{"formula": "gaseous SnBr3I⁺", "case": "doublet, cation of: tribromoiodotin", "xc": "ωB97X-D3(BJ)", "largest ∠Br–Sn–I [°]": 113}